DFT results

Within MVS, MnCo₂Al₄ (space group P4/mmm) (remark: not the ground state) is found to have an electronic density of states near the Fermi level (within about 0.4 eV) of 0.507 states/eV per atom, a near-EF spin polarization of 7.51 % and a maximum local spin moment of 3.116 Bohr magnetons.
Within DFT-PBEsol, NbVRu₄Zn₂ (space group P4/mmm) (m/n superlattice, m = 1, n = 1) is found to have an electronic density of states near the Fermi level (within about 0.4 eV) of 0.649 states/eV per atom.
Cr3Mo3Ge2 (space group R-3) (2 + 2 superlattice) was studied in r²SCAN+rVV10, where its electronic density of states near the Fermi level (within about 0.4 eV) equals 0.636 states/eV per atom.
Within HSE12s, ordered IrRh₂Al₁.₅Ga₁.₅ (space group Pmmm) (m/n superlattice, m = 2, n = 2) is found to have an electronic density of states near the Fermi level (within about 0.4 eV) of 0.256 states/eV per atom.
Within r²SCAN+D3(BJ), ordered ZnSi₀.₅Ge₀.₅P₂ (space group Pm) (m/n superlattice, m = 1, n = 1) is found to have an electronic density of states near the Fermi level (within about 0.4 eV) of 0.112 states/eV per atom.
Within DFT-r2SCAN, CsKRuI₆ (space group F4̄3m) (m/n superlattice, m = 1, n = 1) is found to have an electronic density of states near the Fermi level (within about 0.4 eV) of 0.591 states/eV per atom, a near-EF spin polarization of -72.11 % and a maximum local spin moment of 1.393 Bohr magnetons.
Ta₄V₂FeRu (space group P4/mmm) (m/n superlattice, m = 2, n = 2) was studied in DFT-PBEsol, where its electronic density of states near the Fermi level (within about 0.4 eV) equals 0.714 states/eV per atom, its near-EF spin polarization equals 5.11 %, its maximum local spin moment equals 0.573 Bohr magnetons, its MAE per unit volume (positive for easy-axis anisotropy) equals -0.442 MJ/m³ and its orbital moment of the most magnetic element equals 0.024 Bohr magnetons.
Within TPSS, CaFeRuNi3 (space group P6/mmm) (1 + 1 superlattice) is found to have an electronic density of states near the Fermi level (within about 0.4 eV) of 1.131 states/eV per atom, a near-EF spin polarization of -36.58 % and a maximum local spin moment of 2.806 Bohr magnetons.
Mg₂YSiGe (space group Cmmm) (m/n superlattice, m = 1, n = 1) was studied in rSCAN, where its electronic density of states near the Fermi level (within about 0.4 eV) equals 0.406 states/eV per atom.
Within HISS, Zr₂PtCo₃Ge₄ (space group P4̄m2) is found to have an electronic density of states near the Fermi level (within about 0.4 eV) of 0.289 states/eV per atom.
GeScBiS2Te2 (space group Pmm2) (2 + 2 superlattice) was studied in DFT-PBEsol (remark: doubtful), where its electronic density of states near the Fermi level (within about 0.4 eV) equals 0.099 states/eV per atom.
Within DFT-r2SCAN, Hf2Ta2WRu (space group Pmm2) (2 + 2 superlattice) is found to have an electronic density of states near the Fermi level (within about 0.4 eV) of 0.886 states/eV per atom.